Simulation summary

Formula & Space group & System & Functional & Work function [eV] \\
\hline
TiIrBe2 & Fm-3m & (331) surface & r²SCAN & 4.2 \\